Calculated properties

tetragonal YPdBC in P4/nmm, no. 129 by PBEsol => lowest optical phonon frequency at Γ (imaginary shown as negative) 96.52 1/cm
orthorhombic Cd2Zn3S3Se2 in Imm2, no. 44 by PET-OMAD-S+D3(BJ) (machine-learned potential) => lowest optical phonon frequency at Γ (imaginary shown as negative) 40.05 1/cm
orthorhombic Ti3GaO in Cmcm, no. 63 by MACE-MPA-0 (machine-learned potential) => lowest optical phonon frequency at Γ (imaginary shown as negative) 112.3 1/cm
MnVSb2O8 in Cmmm by PBEsol => lowest optical phonon frequency at Γ (imaginary shown as negative) 126.0 1/cm